Computed values

P-3m1 La2O2S(0001) on P63/mmc InSe(0001) by r2SCAN+rVV10 => work of separation 0.409 J m⁻², minimum interfacial distance 3.38 Å, interface dipole potential step ΔV 0.0870 eV